First-principles data

CHC-covered Co/Si-terminated CoSi(100), cell cross-section 1.17 nm^2 | rev-vdW-DF2 (remark: the surface itself rearranges) | Φ at 6.0 adsorbates per nm²: 4.35 eV | adsorbate Bader charge, averaged over the adlayer, at 6.0 adsorbates/nm²: -1.05 e | Φ at 6.8 adsorbates per nm²: 4.25 eV | adsorbate Bader charge, averaged over the adlayer, at 6.8 adsorbates/nm²: -1.13 e | Φ at 7.7 adsorbates per nm²: 4.06 eV | adsorbate Bader charge, averaged over the adlayer, at 7.7 adsorbates/nm²: -1.18 e
RuAl(110) surface carrying 12.0 adsorbed bromine atoms per nm², with no adsorbates beforehand, 1.00 nm^2 surface supercell | rev-vdW-DF2//r2SCAN+rVV10 (remark: a rebuilt layer, which a real surface needn't reach; r2SCAN+rVV10 missed its lab check on level shifts; r2SCAN+rVV10's magnetism here may be an artefact) | work function Φ: 6.32 eV | modification-induced work function change, ΔΦ: 1.39 eV
Br-covered Ag(100) at a coverage of 0.8 Br atoms/nm², starting from the clean surface, 1.33 nm^2 surface supercell | r2SCAN+rVV10 (remark: this method missed its lab check on level shifts) | work function Φ: 4.51 eV | modification-induced work function change, ΔΦ: 0.24 eV
adlayer of Cp on Si-terminated C49-TiSi2(021) (axes a < c < b), cell cross-section 1.36 nm^2 | rev-vdW-DF2 (remark: the surface itself rearranges) | Φ at 3.7 adsorbates per nm²: 4.09 eV | adsorbate Bader charge, averaged over the adlayer, at 3.7 adsorbates/nm²: -0.81 e
Os (osmium) [P6$_{3}$/mmc, no. 194], freestanding nanowire (growth direction [0001], diameter 0.64 nm), 10 atoms per period | PBEsol on rescaled r2SCAN geometries (remark: this method missed its lab check on elements' work functions) | work function Φ: 4.79 eV
an adlayer of NH on Al/Sc-terminated Al3Sc(111), 1.16 nm² cell | rev-vdW-DF2 | Φ at 0.9 adsorbates per nm²: 4.21 eV | adsorbate Bader charge, averaged over the adlayer, at 0.9 adsorbates/nm²: -1.56 e | Φ at 3.4 adsorbates per nm²: 3.64 eV | adsorbate Bader charge, averaged over the adlayer, at 3.4 adsorbates/nm²: -1.59 e | Φ at 5.2 adsorbates per nm²: 3.17 eV | adsorbate Bader charge, averaged over the adlayer, at 5.2 adsorbates/nm²: -1.58 e
C$_{6}$H$_{6}$ overlayer on W(110), cell cross-section 1.14 nm^2 | rev-vdW-DF2 | Φ at 0.9 adsorbates per nm²: 4.27 eV | adsorbate Bader charge, averaged over the adlayer, at 0.9 adsorbates/nm²: -0.97 e | Φ at 1.8 adsorbates per nm²: 3.80 eV | adsorbate Bader charge, averaged over the adlayer, at 1.8 adsorbates/nm²: -1.09 e | Φ at 2.6 adsorbates per nm²: 3.45 eV | adsorbate Bader charge, averaged over the adlayer, at 2.6 adsorbates/nm²: -1.18 e
Co on Ir(111) in pseudomorphic registry, overlayer coverage Θ = 1 monolayer | r2SCAN+rVV10 | Φ: 4.72 eV | shortest distance between the first layer and substrate Ir atoms: 2.54 Å | first-layer Bader charge per atom: 0.21 e | magnitude of the Hirshfeld spin population N↑ − N↓ per atom in the top layer: 2.09 μB | d-band center of the top layer relative to the Fermi level: -1.72 eV
adlayer of MeCp on Si-terminated ZrSi2(021) (axes c < a < b), cell cross-section 1.53 nm^2 | rev-vdW-DF2 | Φ at 0.7 adsorbates per nm²: 4.51 eV | adsorbate Bader charge, averaged over the adlayer, at 0.7 adsorbates/nm²: -0.63 e | Φ at 1.3 adsorbates per nm²: 4.19 eV | adsorbate Bader charge, averaged over the adlayer, at 1.3 adsorbates/nm²: -0.65 e | Φ at 2.0 adsorbates per nm²: 3.85 eV | adsorbate Bader charge, averaged over the adlayer, at 2.0 adsorbates/nm²: -0.64 e
Zn on Pd(100) in pseudomorphic registry, θ = 3 ML | r2SCAN+rVV10 (remark: the program warned about an electronic state; the slab's magnetism may be an artefact) | Φ: 4.36 eV | shortest distance between the first layer and substrate Pd atoms: 2.58 Å | first-layer Bader charge per atom: 0.30 e | magnitude of the Hirshfeld spin population N↑ − N↓ per atom in the top layer: 0.00 μB
MoP [P-6m2], free-standing 0.8 nm thick (0001) film, 5 atomic layers, both faces Mo-terminated, with 5.5 Cl atoms/nm² adsorbed in an ordered layer on the top face | r2SCAN (remark: this method missed its lab check on elements' work functions) | average work function of the top and bottom surfaces: 4.27 eV
NiAl [Pm-3m], free-standing 0.61 nm thick (110) film, 3 atomic layers, with 8.6 Cl atoms/nm² adsorbed in an ordered layer on the top face | RPBE on rescaled r2SCAN geometries (remark: this method missed its lab check on elements' work functions) | average work function of the top and bottom surfaces: 4.59 eV